DFT results

[DFT-r2SCAN] PtVB5P6O26 (P2): atomic volume = 11.4 Å3/atom
[Boltzmann equation in the hybrid HSE06] behierite (TaBO4), temperature: 300: average κ_L at 300 K (HSE06, BTE) = 48.47 W m⁻¹ K⁻¹, smallest eigenvalue of the HSE06 κ_l tensor at 300 K = 44.8 W m⁻¹ K⁻¹, lattice thermal conductivity anisotropy ratio κ_max/κ_min at 300 K (BTE, HSE06) = 1.25, mean ratio of phonon linewidth to phonon frequency at 300 K from the Boltzmann equation with HSE06 force constants = 0.62 %, relative weight of the Wigner coherence term in κ_lat at 300 K (BTE with the HSE06 hybrid functional) = 0.94 %